DFT results

Compound & Case & Theory & Remark & Result \\
\hline
InGaZnO$_{4}$ with an amorphous structure & O atom (bonded to 2 In and 2 Zn; 3.84 Å from the defect) at an O vacancy holding one H (charge +1; as H on metal; the missing O was bonded to 1 In, 1 Ga and 2 Zn; nearest metals Ga at 1.9 Å, In at 2.3 Å, Zn at 2.6 Å, Zn at 3.1 Å and In at 3.6 Å) & HSE06 on r²SCAN geometries & such values missed their lab check; a learned potential made the glass; includes a lasting rearrangement of the glass & C_Q(¹⁷O) 2.79 MHz \\
N_O near the a-Al$_{2}$O$_{3}$/a-InGaZnO$_{4}$ interface & 6.5 Å into the a-InGaZnO$_{4}$ from interface 1 & r2SCAN & one site in one model; one charge is only metastable; the glass itself may hold the carrier; includes a wider rearrangement of the stack; its depth differs with its charge; the same calculation in HSE06 missed its lab check & ε(+2/+1) − E$_{VBM}$, a-InGaZnO$_{4}$ 1.58 eV; ε(+1/0) − E$_{VBM}$, a-InGaZnO$_{4}$ 1.93 eV \\
wurtzite AlN containing 41.7 at.% erbium relative to total cations & stress-free, Al$_{28}$Er$_{20}$N$_{48}$ SQS supercell, one configuration, monodomain & r2SCAN & not checked against measurements & elastic stiffness constant C$_{11}$ 241 GPa; elastic stiffness constant C$_{12}$ 125 GPa; elastic stiffness constant C$_{13}$ 123 GPa; elastic stiffness constant C$_{33}$ 201 GPa; elastic stiffness constant C$_{44}$ 75 GPa \\
amorphous Al$_{2}$O$_{3}$ with 7.2×10¹⁴ F atoms/cm² & ligand transfer F* + SiCl2(CH3)2 → Cl* + SiFCl(CH3)2, which hands Cl to a top Al atom (originally bonded to 2 O and 2 F), cell area 1.11 nm² & HSE06-D3(BJ)//r²SCAN+rVV10 & not checked against measurements; one patch of a glass that a learned potential made; the surface is metastable, as it has a lower form & adsorption energy before reaction (negative if bound) -0.87 eV; net reaction energy including product desorption, relative to the separated reactants -0.25 eV; energy of the adsorbed products relative to the separated reactants, before desorption -0.97 eV; desorption energy of the product molecule 0.73 eV \\
Si0.5Ge0.5(100)-(2×1), with one H on each dimer atom, then modified (H replaced by F: 3.3 per nm²) & recoil ejection of F from the surface, outward normal impulse on an outermost fluorine atom bound to 1 surface silicon atom, 1.22 nm² simulation cell at 0 K & r2SCAN & Bader's method divides the host's own bonds unreliably & average QTAIM charge of the Si atoms directly bonded to it before the impulse 1.11 e \\
gaseous Ir(acac)(CO) & name: (acetylacetonato)(carbonyl)iridium & ωB97M-V//ωB97X-D3(BJ) & not checked against measurements & VIE 7.51 eV; adiabatic ionization energy (AIE) 7.34 eV; electron affinity at the fixed neutral geometry 0.97 eV; EA_adiab 1.57 eV; anion VDE 2.17 eV \\
gas-phase electron-impact dissociative ionization GeCl$_{2}$Br + e⁻ → Cl⁺ + GeClBr + 2e⁻ & - & CCSD(T)//ωB97X-D3(BJ) & not checked against measurements & 0 K thermochemical threshold energy 14.83 eV \\
gas-phase dissociative ionization e⁻ + ZnMe(SMe) → ZnMe⁺ + SMe + 2 e⁻ & - & r²SCAN-D4//ωB97X-D3(BJ) & not checked against measurements & 0 K thermochemical threshold energy 10.74 eV \\
clean Ru(0001) & surface Ru atom (bonded to H and 9 Ru, and to Si of the adsorbate; 0.1 Å above the adsorbate-free surface's top heavy atom; one of 2 alike) beside reacted SiH3(NEt2) (split into C4H10NSi (on Ru) and 3 × H (on Ru)), coverage 0.99 × 10¹⁴ cm⁻² & r²SCAN ΔSCF on r²SCAN+rVV10 geometries & its lab check passed, but had no case like this; other products may be lower & binding energy of the Ru 3d5/2 photoemission line (zero at the Fermi level, calibrated using one measured line) 279.63 eV; Ru 3d5/2 relative binding energy (substrate line set to zero) -0.37 eV; Ru 3d5/2 CLS in the initial-state approximation, relative to the substrate peak -0.39 eV; Ru 3d5/2 core-level shift from the substrate line (final-state part only) 0.02 eV \\
monoclinic (P21/c) HfO2 with Sm on 18.8% of the cation sites and compensating vacancies on 4.69% of the O sites & stress-free, one quasi-random Hf26Sm6O61 cell & r²SCAN+rVV10 & not checked against measurements; the polar phase is strongly distorted & relative energy (polar Pca2_1 phase = 0) 8.5 meV per formula unit \\
amorphous TiO$_{2}$ with 4.1 OH/nm² & reaction O-H* + Ru(tmm)(CO)3 → O-Ru(CO)3(tmm·H)* (Ru(tmm)(CO)3 = tricarbonyl(trimethylenemethane)ruthenium) at a full inhibitor layer of aniline (bound by aniline + OH* → C6H6N* + H2O; 2.7 per nm²), supercell area of 1.46 nm² & HSE06-D3(BJ)//r²SCAN+rVV10 & not checked against measurements; an unconfirmed saddle; one patch of a glass that a learned potential made & transition-state energy relative to the separated reactants 0.77 eV; E$_{a}$ from the adsorbed state 1.74 eV; ΔE$_{TS}$ = E$_{TS}$(with inhibitor) − E$_{TS}$(without inhibitor), best site on each surface 0.55 eV \\
the gas-phase dissociative electron attachment e⁻ + Mo(iPrCp)2H2 → Mo(iPrCp)2H⁻ + H & - & ωB97M-V//ωB97X-D3(BJ) & not checked against measurements & 0 K thermochemical threshold energy 2.09 eV \\
clean Cu(111) & reaction [C4H9S]* + RuCp2 → C5H5* + [C4H9S]Ru(C5H5) (RuCp2 = bis(cyclopentadienyl)ruthenium) at a full inhibitor layer of butanethiol (bound by BuSH → C4H9S* + ½ H2; 6.1 per nm²), less one molecule per cell,, supercell area of 1.48 nm² & optB88-vdW//r²SCAN+rVV10 & not checked against measurements; from a constrained structure, not a true saddle; the products lie above the transition state; the top may be a constrained point on the way into the layer & transition-state energy relative to the separated reactants 1.97 eV \\
MgCl$_{2}$ (10-14) surface & reaction Mg(py)2* + 2 Cl* → Mg vacancy + MgCl2(py)2(g) (py = pyridine) at a top Mg atom (originally bonded to 5 Cl), cell area 1.56 nm² & HSE06-D3(BJ)//r²SCAN+rVV10 & not checked against measurements; a state may be metastable & energy to desorb the etch product 2.30 eV \\
TiCp adsorbed on Si-terminated C49-TiSi2(021) (axes a < c < b) & - & rev-vdW-DF2 & - & closest Ti(ads)–Si(surf) contact 2.52 Å; shortest adsorbate-surface Ti-Ti bond length 2.92 Å; longest Ti-C bond length in the adsorbate 2.38 Å; maximum C-C bond length within the adsorbate 1.43 Å \\
clean W(110) & reaction Ru(tmm)(CO)3 → C7H5O3Ru* + H* (by C-H scission; Ru(tmm)(CO)3 = tricarbonyl(trimethylenemethane)ruthenium) at a full inhibitor layer of (dimethylamino)trimethylsilane (bound by SiMe3(NMe2) → SiC5H14N* + ½ H2; 2.0 per nm²), less one molecule per cell,, supercell area of 1.48 nm² & r²SCAN+rVV10 & not checked against measurements & transition-state energy relative to the separated reactants -4.91 eV; E$_{a}$ from the adsorbed state 0.28 eV; ΔE$_{TS}$ = E$_{TS}$(with inhibitor) − E$_{TS}$(without inhibitor), best site on each surface 0.87 eV; reaction energy from the separated reactants to the adsorbed products -5.96 eV \\
amorphous indium gallium zinc oxide with an atomic ratio of In:Ga:Zn = 3:1:2 & O atom (bonded to 2 In, 1 Ga and 1 Zn; 3.76 Å from the defect) at interstitial H (charge +1; as a hydroxyl; nearest metals In at 2.4 Å, In at 2.6 Å, In at 2.8 Å, In at 2.9 Å and In at 3.4 Å) & HSE06 on r²SCAN geometries & such values missed their lab check; a learned potential made the glass; the sign means little, as η is near 1 & C_Q(¹⁷O) 1.27 MHz \\
an isolated pair of neutral Ne and Cl atoms & lowest electronic state found, the interaction energy over the bare nuclei's repulsion & scalar-relativistic r²SCAN & not checked against measurements & screening function at an interatomic distance of 1.5 Å 0.00380; screening function at an interatomic distance of 1.6 Å 0.00279; screening function at an interatomic distance of 1.8 Å 0.00142; screening function at an interatomic distance of 2 Å 0.000681; screening function at an interatomic distance of 2.2 Å 0.000302; screening function at an interatomic distance of 2.4 Å 0.000118 \\
single Mo atom adsorbed on monolayer MoS$_{2}$ & - & r²SCAN+rVV10 & functionals disagree on its spin & shortest interatomic distance to S at the equilibrium adsorption site (lowest in energy) 2.52 Å; h$_{ad}$ at the global-minimum site (zero at the clean surface's outermost atom) 1.72 Å; Bader charge q in the most favorable site 0.66 e; abs(μ$_{spin}$) on the adatom (Hirshfeld, lowest site) 4.37 μB \\
adsorbate-free Mo(110) against non-crystalline Si$_{3}$N$_{4}$ with 4.3 NH$_{2}$ and 4.3 NH per square nanometre & initial uptake of bis(tert-butylimido)bis(dimethylamido)molybdenum after the inhibitor ethanol (100 Pa; a layer with a one-molecule gap in each cell wherever it stays), precursor pressure at the surface 10 Pa & transition-state theory on rev-vdW-DF2//r²SCAN+rVV10 (no better than guessing on published processes) & this method missed its lab check on sticking probabilities; first steps on ideal surfaces, not a film's selectivity; one patch of a glass that a learned potential made; the slab has a lower form; this approach missed its lab check on selectivity; uptake on Mo(110) is rough; uptake on Si3N4 is rough & base-10 logarithm of the uptake rate on Mo(110) relative to Si$_{3}$N$_{4}$ at 150 °C -26.1; base-10 logarithm of the uptake rate on Mo(110) relative to Si$_{3}$N$_{4}$ at 250 °C -21.6; base-10 logarithm of the uptake rate on Mo(110) relative to Si$_{3}$N$_{4}$ at 350 °C -18.7 \\
gas-phase ion-pair formation e⁻ + Ru(allyl)Br → RuBr⁻ + allyl⁺ + e⁻ & - & PBE0-D3(BJ)//ωB97X-D3(BJ) & not checked against measurements & 0 K thermochemical threshold energy 9.88 eV \\
α-cristobalite SiO2(101) with 4.9 single silanols per nm² & O atom (in C6H19HfInN3O2; bonded to Hf and In; accepting an H bond from O) of the adsorbed product of the step In-O-H* + Hf(NMe2)4 → In-O-Hf(NMe2)3* + HNMe2 (earlier: InMe3 binds at O-H and loses Me as CH4, then H2O replaces the grafted group's Me with OH, releasing CH4 (twice)), coverage 0.61 per nm² & r²SCAN ΔSCF on r²SCAN+rVV10 geometries & its lab check passed, but had no case like this; the product may have lower forms & O 1s core-electron binding energy (CEBE) from the adsorbate-free substrate's vacuum level on a scale anchored to one measured line 536.04 eV; O 1s relative binding energy (substrate line set to zero) -1.93 eV; O 1s CLS in the initial-state approximation, relative to the substrate peak -0.52 eV; O 1s core-level shift from the substrate line (final-state part only) -1.41 eV \\
Ca-Zr co-doped wurtzite Al$_{0.75}$Sc$_{0.25}$N with 2.08% Ca and 2.08% Zr on the cation sites & 0 GPa, Al$_{34}$Sc$_{12}$ZrCaN$_{48}$ quasirandom supercell, single configuration & r²SCAN+rVV10 & this method missed its lab check & k$_{t}$^2 15.6 % \\
amorphous Ta$_{2}$O$_{5}$ with 4.7 OH/nm² & reaction MoCl5 → MoCl4* + Cl* at a full inhibitor layer of butanethiol (bound by BuSH + OH* → C4H9S* + H2O; 3.1 per nm²), less one molecule per cell,, supercell area 1.27 nm², p$_{gas}$ = 10 Pa & transition-state theory on HSE06-D3(BJ)//r²SCAN+rVV10 & not checked against measurements; from a constrained structure, not a true saddle; in the adsorbed product the ligand only bridges to the surface; one patch of a glass that a learned potential made; other bonds change too; the constraint may raise the top; the product can fall back, so it assumes a further step that takes 1 s; the slab has a lower form; the top lies beyond the product, and no barrier on the way was located; with estimated vibrations & lg(r$_{net}$ / s⁻¹) per site, competing pathways excluded, T = 250 °C 4.1 \\